First-principles data

formula & theory & remark & result \\
\hline
P63/mmc Nb2AlC(0001) on R-3c AlF3(0001) & r2SCAN+rVV10 & - & shortest distance across 1.80 Å; interface dipole -2.07 eV \\
amorphous ZrO₁.₂₂N₀.₅₂/4H-SiC interface & dielectric-dependent PBE0 & a learned potential made the glass & calculated insulator gap 3.94 eV \\